First-principles data

Formula  experiment  Functional  Result
chalcopyrite cadmium germanium arsenide  band gap 0.55 eV (chalcopyrite)  r2SCANh  calculated least direct gap 0.58 eV
hexagonal zinc sulfide  a = 3.811, c = 6.234 Å (wurtzite, artificial material, X-ray diffraction)  r2SCAN+D3  lattice constant a 3.786 Å; lattice constant c 6.214 Å